γ′-trinickel aluminide [Pm-3m, #221]
functional: revTPSS
magnetic moment per atom: 0.20 μB/atom
lab value: saturation moment per atom 0.0575 μB (L12)